{"compound": "AgCuS", "space_group": "Cmcm", "method": "r²SCAN", "remark": "without LO-TO splitting", "highest-frequency Γ mode without LO–TO splitting [1/cm]": 303}
{"compound": "ordered Cd0.5Hg0.5Te", "space_group": "#160", "method": "r²SCAN", "remark": "without LO-TO splitting", "highest-frequency Γ mode without LO–TO splitting [1/cm]": 148}